First-principles data

| Crystal | Space group | Theory | mh* (harmonic average over directions) [mₑ] |
|---|---|---|---|
| BaH₂Pt | R3̄m, rhombohedral | r2SCAN | 0.644 |